At the r²SCAN level, orthorhombic Fe-Co-Ni compound FeCo2Ni (Cmme) shows a formation energy of -0.04 eV/atom.

According to r²SCAN+rVV10, orthorhombic yttrium iridium telluride (Y5Ir2Te2) (Cmce) has a formation energy of -1.18 eV/atom.

According to r²SCAN+rVV10, monoclinic gallium chromium selenide (GaCrSe3) (P2_1/m) has a formation energy of -0.72 eV/atom.

At the r²SCAN+rVV10 level, triclinic C14H28N2O4 (P-1) shows a formation energy of -0.33 eV/atom.

At the r²SCAN+rVV10 level, trigonal cesium barium bismuth iodide (CsBaBiI6) (P312) shows a formation energy of -1.26 eV/atom.

According to r²SCAN, tetragonal strontium palladium tin antimonide (Sr2Pd4SnSb3) (P-4m2) has a formation energy of -0.82 eV/atom.

According to r²SCAN, tetragonal Fe-Cu-Al compound FeCuAl2 (P4/mmm) has a formation energy of -0.25 eV/atom.

According to r²SCAN, cubic U-V-Al compound UV2Al20 (Fd-3m) has a formation energy of -0.21 eV/atom.

At the r²SCAN level, trigonal Ba-Ni-Zn compound Ba6NiZn (P-31c) shows a formation energy of 0.00 eV/atom.

At the r²SCAN level, tetragonal Mg-Rh-In compound MgRhIn5 (P4/mmm) shows a formation energy of -0.21 eV/atom.

At the r²SCAN level, orthorhombic Sc-Co-Au-Ga compound Sc2CoAuGa4 (Amm2) shows a formation energy of -0.56 eV/atom.

At the r²SCAN level, CsZnAlF6 (Imma) shows a formation energy of -3.34 eV/atom.

According to r²SCAN, trigonal KWTeO6 (P-31c) has a formation energy of -1.75 eV/atom.

At the r²SCAN level, tetragonal lanthanum gold germanide (La8AuGe5) (I-4) shows a formation energy of -0.92 eV/atom.

According to r²SCAN, monoclinic Hf2TiNi2Pd2P4 (Pm) has a formation energy of -1.00 eV/atom.

At the r²SCAN level, tetragonal Ti-Mo-Ga compound Ti2MoGa (P4/mmm) shows a formation energy of -0.41 eV/atom.

According to r²SCAN+rVV10, Li2CeThTe4 (P2/m) has a formation energy of -1.38 eV/atom.

At the r²SCAN+rVV10 level, MnTeSe4 (C2/m) shows a formation energy of -0.30 eV/atom.

According to r²SCAN, rhombohedral K3BN2 (R-3c) has a formation energy of -0.56 eV/atom.

According to r²SCAN, monoclinic calcium magnesium technetium oxide (Ca2MgTcO6) (P2_1/c) has a formation energy of -2.60 eV/atom.

At the r²SCAN level, monoclinic CsCm2Ti2NbO10 (Cm) shows a formation energy of -3.22 eV/atom.

At the r²SCAN level, tetragonal zirconium tungsten ruthenium boride (Zr2WRu5B2) (P4/mbm) shows a formation energy of -0.62 eV/atom.

At the r²SCAN level, hexagonal Nb3Sb2S6 (P6_3/mcm) shows a formation energy of -0.99 eV/atom.

According to r²SCAN, monoclinic La-Ir-Ag compound La2IrAg (P2_1/m) has a formation energy of -0.61 eV/atom.